Calculated properties

rev-vdW-DF2 predicts that tetragonal GeBrF3 (I4mm) has a magnetic moment per atom of 0.00 Bohr magnetons per atom. r2SCAN+rVV10 gives NaGaI2 (Cmcm) a magnetic moment per atom of 0.00 Bohr magnetons per atom. HSE06 hybrid DFT predicts that orthorhombic LaSeBr (Pca21) has a calculated band gap Eg of 3.10 eV. phonons alone in PBEsol, at 300 K predicts that orthorhombic YThB2N2 (Amm2) has an electron MFP at 300 K of 18.9 nm. r2SCAN, averaged at 300 K predicts that CaZnSi2O6 clinopyroxene has an average effective mass of holes of 3.58 mₑ. r2SCAN meta-GGA predicts that hexagonal ErScO3 (P63cm) has a ΔEf of -3.89 eV per atom. DFT (PBEsol) predicts that hexagonal Ti5Mo9P7 (P-6) has a mean atomic volume of 14.4 A^3/atom. r2SCAN meta-GGA predicts that monoclinic NaLiWO4 (Cc) has a mass per unit volume of 4.26 g/cm³, an energy above the convex hull of competing phases of 26 meV/atom and a cohesive energy per atom of 5.50 eV per atom. r2SCAN meta-GGA gives tetragonal La3ThSb2 (P-4m2) a ΔEf of -0.94 eV per atom. r2SCAN, from the optical spectrum predicts that Heusler LiPd2Si has an ωp,intra of 7.72 eV. r2SCAN+rVV10 gives orthorhombic CdTi2O5 (Cmcm) a mean atomic volume of 12.3 A^3/atom. DFT (PBEsol) gives Li2CaSnS4 (Pmn21) a ΔEf of -1.19 eV per atom.